Computed values

## PbZn3Se4 (space group R3m)
DFT (LDA) results
remark: doubtful: it includes the strain energy of another functional's geometry
formation energy: -0.45 eV atom⁻¹

## tetragonal CaRhAs (space group P4₂/mmc)
r2SCAN-L results
formation energy: -0.38 eV atom⁻¹

## trigonal ordered In₁.₅Al₁.₅N₂As (space group P3m1)
hybrid DFT (HSE06) results
remark: doubtful: it includes the strain energy of another functional's geometry
formation energy: -0.26 eV atom⁻¹

## CaCoRuGe2 (space group I-4m2)
vdW-DF results
remark: doubtful: it includes the strain energy of another functional's geometry
formation energy: -0.39 eV atom⁻¹

## AgCuPdSn (space group Pmmm)
rVV10 results
formation energy: -0.11 eV atom⁻¹

## trigonal Mg₄Hg₂S₅Se (space group P3m1)
DFT-PBEsol results
formation energy: -0.99 eV atom⁻¹

## monoclinic TeSe₂ (space group C2)
r2SCAN+D3(BJ) results
formation energy: -0.01 eV atom⁻¹

## orthorhombic Sc₃NbMn₄ (space group Pmmm)
MACE-MPA-0 (machine-learned potential) results
formation energy: 0.01 eV atom⁻¹